Simulation summary

1. HgSbAs in R3m: r²SCAN+rVV10 cell volume per atom 28.8 A^3/atom
2. K3V3O8 in P-3m1: r²SCAN+U Li intercalation capacity 66 mAh/g
3. Bi2P4O13 in C2/c: DD-r²SCANH with spin-orbit coupling calculated E_g 7.04 eV
4. NbVO4 in P21/c: r²SCAN+U B_0 219 GPa